Computed values

[DFT (r2SCAN)] Co6SiGe (Fm-3m): electronic DOS in a window of about ±0.4 eV centered on the Fermi energy = 0.785 states/eV per atom, electron spin polarization in an energy window around E_F = -49.27 %, highest Γ-point phonon frequency of the simulation cell = 322.0 cm^-1, maximum site-projected spin moment = 1.652 μB
[PBEsol+SOC] Sr2ZnCuO4 (Amm2): electronic DOS in a window of about ±0.4 eV centered on the Fermi energy = 0.454 states/eV per atom, maximum site-projected spin moment = 0.476 μB, max. abs. orbital moment on a single atom = 0.054 μB
[optB88-vdW] Al2Zr2O7 (Fd-3m): electronic DOS in a window of about ±0.4 eV centered on the Fermi energy = 0.237 states/eV per atom
[hybrid DFT (HSE06)] Hf2TiRh3Ni2B (Amm2): electronic DOS in a window of about ±0.4 eV centered on the Fermi energy = 0.253 states/eV per atom, energy relative to the composition-weighted average of Hf3Rh3Ni2B and Ti3Rh3Ni2B in their P-62m forms = 15.17 meV atom⁻¹
[optB88-vdW] LaYMgAl (Imm2): electronic DOS in a window of about ±0.4 eV centered on the Fermi energy = 0.735 states/eV per atom
[hybrid DFT (HSE06)] Al2PN (P4/mmm): electronic DOS in a window of about ±0.4 eV centered on the Fermi energy = 0.117 states/eV per atom, highest Γ-point phonon frequency of the simulation cell = 560.9 cm^-1
[WC] PbSi7C2Ge6 (Imm2), +1.6% uniaxial strain along [001]: electronic DOS in a window of about ±0.4 eV centered on the Fermi energy = 0.230 states/eV per atom
[DFT (PBEsol)] Mg2NbPd2Au (I4/mmm): electronic DOS in a window of about ±0.4 eV centered on the Fermi energy = 0.466 states/eV per atom, G_VRH = 59.26 GPa, Hill-averaged Young's modulus = 154.2 GPa, highest Γ-point phonon frequency of the simulation cell = 335.6 cm^-1, energy relative to the composition-weighted average of Mg2NbPd3 and Mg2NbAu3 in their P4/mmm forms = 1.615 meV atom⁻¹, Hill-averaged Poisson ratio = 0.301